Computed values

Q: What does r2SCAN meta-GGA give for Ti on Ga's site at the As core of the 90° Shockley partial in gallium arsenide (F-43m) (Burgers vector 1/6⟨112⟩, line along ⟨110⟩, glide plane (111), core structure: glide set, with the double-period reconstruction, one defect per 16.0 Å of line)?
A: The d_min(Ti–X) in bulk, X = any neighboring atom, charge state 0 is 2.51 Å, the net charge on the titanium atom from Löwdin population analysis, for the bulk defect with total charge 0 is 0.92 e, the Hirshfeld moment on the Ti atom in the bulk crystal (q = 0) is 0.88 μ_B and the relaxation volume Ω_rel in the bulk for charge state 0 is 5.9 Å³.